## Mg5PdIn2 [I4/mmm, tetragonal], +1% (001) biaxial strain, out-of-plane dimension fixed
DFT-r2SCAN results
remark: doubtful
density of states N(E) averaged over approximately E_F ± 0.2 eV: 0.311 states/eV per atom

## Zr8Rh [I4/mmm]
DFT-PBEsol results
remark: doubtful
density of states N(E) averaged over approximately E_F ± 0.2 eV: 1.388 states/eV per atom

## IrCo3Al4 [P4/mmm, tetragonal]
DFT (LDA) results
density of states N(E) averaged over approximately E_F ± 0.2 eV: 0.469 states/eV per atom

## Hf2SiGe [Pmmm, orthorhombic]
rev-vdW-DF2 results
density of states N(E) averaged over approximately E_F ± 0.2 eV: 0.430 states/eV per atom
average electron speed at the Fermi level: 4.864 10⁵ m/s